Simulation summary

## Bi2Se2Te (100) surface in Immm, 8.5 Å film
HSE06 results
electron affinity: 4.0 eV

## NbTl2CsTe4 (100) surface in I-42m, 12.3 Å film
HLE16 results
electron affinity: 5.1 eV

## VCsCl6 (010) surface in C2/m, 10.3 Å film
HSE03 results
electron affinity: 6.1 eV

## TiSiO4 (100) surface in P-42_1m, 4.4 Å film
HSE06 results
electron affinity: 4.2 eV

## HPbOI in C2/m, sheet, 3 layers
rVV10 results
electron affinity: 3.9 eV

## Ga2SiS (110) surface in I-42d, 5.9 Å film
BEEF-vdW results
electron affinity: 4.9 eV

## Cd2SeTe (010) surface in Cm, 11.1 Å film
HISS results
electron affinity: 3.8 eV

## Mg2CaS3 (010) surface in Immm, 13.5 Å film
PBEsol results
electron affinity: 2.1 eV

## Ag2K2GeS4 (001) surface in Fddd, 5.2 Å film
HSE06 results
electron affinity: 2.2 eV

## ScY2N3 (11-20) surface in P-3m1, 10.0 Å film
SOGGA results
electron affinity: 2.4 eV

## TeAsI in P2_1/m, 2D sheet, 3 layers
LDA results
electron affinity: 4.5 eV

## Zn3HgS3Te (11-20) surface in P3m1, 4.0 Å film
r2SCAN results
electron affinity: 3.5 eV

## IrKSe2 (11-20) surface in R-3m, 7.7 Å film
TASK results
electron affinity: 2.5 eV

## Sc2BiSbO8 in Cmmm, (010) surface, 10.4 Å film
HSE06 results
electron affinity: 6.3 eV

## MnMg3O4 (100) surface in I4/mmm, 10.6 Å film
HSE06 results
remark: not the ground state
electron affinity: 1.5 eV

## Sn4PtS3Se7 in Cm, sheet, 1 layer
r2SCAN+rVV10 results
remark: doubtful
electron affinity: 5.0 eV

## BeSrSbH (11-20) surface in P3m1, 4.2 Å film
LDA results
electron affinity: 3.2 eV

## In2Te5 in C2/m, 2D sheet, 1 layer
r2SCAN+D3(BJ)-ATM results
electron affinity: 3.8 eV

## ZnSnSbBi (11-20) surface in R3m, 4.5 Å film
PBEsol results
electron affinity: 4.2 eV

## TlFe2Se2 (100) surface in I4/mmm, 3.6 Å film
HSE06 results
remark: doubtful
electron affinity: 3.3 eV

## In2Al2AsSb3 in P1, (010) surface, 4.4 Å film
HSE06 results
electron affinity: 3.5 eV

## HfAg2BaSe4 (001) surface in I222, 12.8 Å film
PBEsol results
electron affinity: 3.9 eV

## RbCsHOCl (010) surface in Cm, 12.9 Å film
HSEsol results
electron affinity: 1.2 eV

## CsIF (101) surface in I4/mmm, 8.5 Å film
r2SCAN results
electron affinity: 2.4 eV

## Zn2CdMg2Se5 (100) surface in Imm2, 6.2 Å film
PBEsol results
electron affinity: 3.7 eV

## V4MgS8 (001) surface in F-43m, 14.6 Å film
HLE16 results
electron affinity: 7.4 eV

## GaInSTe in P-3m1, 2D sheet, 2 layers
LDA results
electron affinity: 4.8 eV

## CaPtH4, (001) film, about 10 Å thick (on the ordered crystal's own axes)
HSE06 results
electron affinity: 4.3 eV

## SnPbS2 (010) surface in C2/m, 12.3 Å film
HSE06 results
remark: doubtful: the cells may differ in a second way, such as a distortion that only some of them made, so their differences needn't come from the stated change
electron affinity: 3.2 eV

## Al2Ga3P2Sb3 (11-20) surface in R3m, 6.2 Å film
LDA results
electron affinity: 4.9 eV

## InZnAsSe (11-20) surface in R3m, 4.2 Å film
HISS results
electron affinity: 3.2 eV

## ZnCu2Sr2O2Se2 (100) surface in I4/mmm, 4.0 Å film
HSE06 results
electron affinity: 2.6 eV